First-principles data

| Crystal | Space group | Functional | Remark | Formation energy [eV/atom] |
|---|---|---|---|---|
| NbMo2CN2 | P-6m2, hexagonal | DFT (LDA) | doubtful: it includes the strain energy of another functional's geometry | -0.9 |
| MgMnGe2N4 | Cm, monoclinic | MACE-MPA-0 (machine-learned potential) | not the ground state | -0.1 |